TaPd12Zn3 (P4/mmm); r2SCAN meta-GGA; Ta 5d partial density of states at the Fermi level per eV per Ta atom: 0.64; Pd 4d partial density of states at the Fermi level per eV per Pd atom: 0.81; Zn 3d partial density of states at the Fermi level per eV per Zn atom: 0.018
ZrTiPt6 (P6_3/mmc); r2SCAN meta-GGA; absorptive part of the interband relative permittivity at 3 eV: 30; absorptive part of the interband relative permittivity at 5 eV: 10
Ni2Sb3Te (Pm); r2SCAN meta-GGA; elastic tensor component C44: 37.0 GPa; elastic tensor component C55: 64.3 GPa; elastic tensor component C66: 45.7 GPa; elastic tensor component C15: 2.7 GPa; elastic tensor component C25: -1.5 GPa; elastic tensor component C35: 0.3 GPa
InGaPaCl6 (P-31c); r2SCAN+rVV10; saturation magnetisation μ_0M_s: 0.040 T
Hg3S2 (Fdd2); r2SCAN+rVV10; cell volume per atom: 26.6 Å³/atom
LiHI (C2/m); r2SCAN+rVV10; average electron effective mass: 0.55 mₑ
C14H20CoN8O8 (P-1); r2SCAN+rVV10; formation enthalpy: -0.35 eV atom⁻¹
C4H9N7 (P21/m); r2SCAN+rVV10; energy spacing of the two uppermost valence bands: 0.00 eV
V2WCr3 (Cmmm); r2SCAN meta-GGA; magnetic moment per atom: 0.22 Bohr magnetons per atom
MoF5 (Pbcm); r2SCAN+U+rVV10; electron DOS effective mass: 24 mₑ; effective density of states in the conduction band at 300 K: 2.9e+21 cm^-3; energy of the next same-spin conduction band above the lowest conduction band: 0.00 eV; mh*: 18 mₑ; valence band DOS mass: 23 mₑ; 300 K effective density of valence-band states NV: 2.8e+21 cm^-3
Sc7Si2Te2 (Imm2); r2SCAN meta-GGA; d ln M/d ln V: 1.65; bulk modulus B: 78.0 GPa
Sr5Si7 (P-62m); r2SCAN meta-GGA; colour parameter L*: 68; a* (CIELAB colour): -3; b* (CIELAB color): -6; C* (CIELAB color): 7
RbLuCu2P2 (P-3m1); r2SCAN meta-GGA; cell volume per atom: 20.4 Å³/atom
V4CoPt5 (Pmmm); r2SCAN + spin-orbit coupling; m_orb(Co) for M ∥ b: 0.077 Bohr magnetons; Co orbital moment for magnetization along the a axis: 0.074 Bohr magnetons
C11H11NO4 (P2_1); r2SCAN+rVV10 shifted to the HSE06 gap; principal index of refraction at λ = 589 nm with vibration direction 7° from c: 1.59; index of refraction at 589 nm approximately perpendicular to the bc-plane: 1.77; nb(589 nm): 1.79
La2Rh6B (Fm-3m); r2SCAN meta-GGA; formation enthalpy: -0.62 eV atom⁻¹